{"compound": "quartz-type GeO2", "system": "Ge-site Al next to an interstitial H atom (Al(Ge)–H(i)), C1 geometry, q = 0", "method": "DFT (r2SCAN)", "length of the defect's H-O bond [Å]": 0.984, "H···A distance (A = nearest acceptor faced by the defect H, here O) [Å]": 2.098, "mean separation of the defect's aluminum atom from 3 neighbouring oxygen atoms [Å]": 1.720, "total spin magnetic moment [μ_B]": 0}
{"compound": "gaseous P(SiH3)", "system": "name: (silyl)phosphorus", "method": "binary-encounter-Bethe (BEB) theory on G0W0 levels//ωB97X-D3(BJ)", "remark": "not checked against measurements", "total EI cross section (10 eV) [Å²]": 0.0314, "total EI cross section (12 eV) [Å²]": 0.676, "total EI cross section (15 eV) [Å²]": 2.10, "total EI cross section (20 eV) [Å²]": 4.38, "total EI cross section (30 eV) [Å²]": 7.22, "total EI cross section (50 eV) [Å²]": 8.72}
{"compound": "Al2O3 on In0.5Ga0.5As(110)", "system": "Ga dangling bond (backed by three As) with Si in place of the Ga (charge +1; spin moment 1 μB; 1.0 Å into the In0.5Ga0.5As from the interface; nearest its centre are Si at 0.0 Å, As at 2.4 Å and As at 2.4 Å) in a stack", "method": "PBEsol on HSE06 geometries", "remark": "atoms' shifts narrowly missed their lab check; one small model of the interface; the alloy is an ordered stand-in", "defect-induced As 3d core-level binding energy shift (initial-state approximation, mean of 2 atoms at 2.4 Å from the defect centre, lower-valued of 2 groups there) [eV]": 0.56, "defect-induced ΔEB(As 3d) (initial state, one atom 2.4 Å from the defect center, higher of 2 distinct values there) [eV]": 0.62, "defect-induced In 3d core-level binding energy shift (initial-state approximation, mean of 2 atoms at 3.9 Å from the defect centre) [eV]": 0.26, "initial-state shift in the 1s binding energy of one oxygen atom caused by the defect centered 3.9 Å away [eV]": 0.17, "initial-state shift in the 2p binding energy of one gallium atom caused by the defect centered 4.0 Å away [eV]": 0.27, "defect-induced In 3d core-level binding energy shift (initial-state approximation, mean of 2 atoms at 4.1 Å from the defect centre) [eV]": 0.28}
{"compound": "(001)-oriented freestanding β-Ga2O3 (C2/m) film 6 cation layers thick", "system": "indices based on a 12.2 × 3.0 × 5.8 Å unit cell, -2% in-plane biaxial strain, no adsorbates", "method": "one-shot HSE06 on r²SCAN+rVV10 orbitals and geometries", "remark": "not checked against measurements; the k-mesh can miss a band edge", "average ionization potential of the two surfaces [eV]": 9.34, "average electron affinity (EA) of the top and bottom surfaces [eV]": 6.17, "calculated band gap (counting any surface states) [eV]": 3.17}